Calculated properties

r²SCAN gives ordered InP<sub>0.875</sub>Sb<sub>0.125</sub> (R3m) a length of lattice vector a of 4.230 Å and a c-axis lattice parameter of 83.16 Å. HSE gives Ag<sub>3</sub>TeS<sub>3</sub> (P2<sub>1</sub>/m) a mean density of states in a window of roughly ±0.4 eV centred on E<sub>F</sub> of 0.141 states/eV per atom. HSE gives a (100)-oriented Ca<sub>6</sub>IrAg<sub>5</sub> surface (Cmmm) (film 7.6 angstroms in thickness) (remark: doubtful) a work function Φ of 2.92 eV. r²SCAN gives Pb on the Sb site (PbSb) in Cu<sub>5</sub>Sb (C2/m) (1/6 substitution) a substitution energy of 0.61 eV.